Simulation summary

Compound & Symmetry & Method & Energy of mixing ΔE$_{mix}$ (reference states: Ga$_5$P$_3$Se$_3$ and Al$_5$P$_3$Se$_3$, both in space group Pmm2) [meV atom⁻¹] \\
\hline
Al$_4$GaP$_3$Se$_3$ & Pmm2, No. 25 & rSCAN & -8.077 \\